Calculated properties

r2SCAN run on orthorhombic CaSc2Cu4Si4 in Immm, orthorhombic finished: R at λ = 450 nm = 49 %, R at λ = 550 nm = 50 %, R at λ = 633 nm = 48 %, R at λ = 650 nm = 48 %
r2SCAN run on hexagonal Fe3Si in P63/mmc, hexagonal finished: R at λ = 450 nm = 56 %, R at λ = 550 nm = 57 %, R at λ = 633 nm = 56 %, R at λ = 650 nm = 56 %
r2SCAN run on tetragonal Ti4WRh3 in P4/mmm, tetragonal finished: R at λ = 450 nm = 47 %, R at λ = 550 nm = 53 %, R at λ = 633 nm = 56 %, R at λ = 650 nm = 57 %
r2SCAN run on orthorhombic TiCuGe in Pnma, orthorhombic finished: R at λ = 450 nm = 46 %, R at λ = 550 nm = 48 %, R at λ = 633 nm = 50 %, R at λ = 650 nm = 51 %
r2SCAN run on BaAu4Al8Si in P4mm finished: R at λ = 450 nm = 49 %, R at λ = 550 nm = 36 %, R at λ = 633 nm = 41 %, R at λ = 650 nm = 42 %
r2SCAN run on tetragonal Mg5RhPd4 in P4/mmm, tetragonal finished: R at λ = 450 nm = 55 %, R at λ = 550 nm = 61 %, R at λ = 633 nm = 66 %, R at λ = 650 nm = 69 %
r2SCAN run on orthorhombic Fe5Rh in Cmmm, orthorhombic finished: R at λ = 450 nm = 51 %, R at λ = 550 nm = 56 %, R at λ = 633 nm = 59 %, R at λ = 650 nm = 59 %
r2SCAN run on NaPdHg in Imma finished: R at λ = 450 nm = 56 %, R at λ = 550 nm = 61 %, R at λ = 633 nm = 62 %, R at λ = 650 nm = 63 %
r2SCAN run on hexagonal Tm5NiPb3 in P63/mcm, hexagonal finished: R at λ = 450 nm = 51 %, R at λ = 550 nm = 45 %, R at λ = 633 nm = 51 %, R at λ = 650 nm = 51 %
r2SCAN run on tetragonal Pd6AuBi in P4/mmm, tetragonal finished: R at λ = 450 nm = 60 %, R at λ = 550 nm = 61 %, R at λ = 633 nm = 64 %, R at λ = 650 nm = 65 %
r2SCAN run on tetragonal SrY2Zn3 in P4/mmm, tetragonal finished: R at λ = 450 nm = 50 %, R at λ = 550 nm = 49 %, R at λ = 633 nm = 52 %, R at λ = 650 nm = 53 %
r2SCAN run on cubic Sc6In2BO in Fm-3m, cubic finished: R at λ = 450 nm = 59 %, R at λ = 550 nm = 57 %, R at λ = 633 nm = 45 %, R at λ = 650 nm = 45 %
r2SCAN run on tetragonal Ti2MnNiPd2Al2 in P-4m2, tetragonal finished: R at λ = 450 nm = 54 %, R at λ = 550 nm = 53 %, R at λ = 633 nm = 52 %, R at λ = 650 nm = 51 %
r2SCAN run on tetragonal MgWNi6 in P4/mmm, tetragonal finished: R at λ = 450 nm = 65 %, R at λ = 550 nm = 64 %, R at λ = 633 nm = 67 %, R at λ = 650 nm = 67 %
r2SCAN run on cubic Ru2Zn3 in P4132, cubic finished: R at λ = 450 nm = 59 %, R at λ = 550 nm = 54 %, R at λ = 633 nm = 58 %, R at λ = 650 nm = 56 %
r2SCAN run on orthorhombic Ta4Ir5Ga in Pmmm, orthorhombic finished: R at λ = 450 nm = 53 %, R at λ = 550 nm = 51 %, R at λ = 633 nm = 48 %, R at λ = 650 nm = 46 %